Computed values

| Formula | Symmetry | Case | Method | Volume [Å³/atom] |
|---|---|---|---|---|
| rhombohedral BiSb₃Te₆ | No. 160 | +1.5% biaxial strain in the (0001) plane | PET-OMat-S+D3(BJ) (machine-learned potential) | 33 |